ordered In₀.₂Al₀.₈Sb₀.₂P₀.₈ (space group Cm) / r²SCAN / E_form: -0.55 eV/atom
La₂O₄Zn (space group I4/mmm) / HSE / E_form: -2.87 eV/atom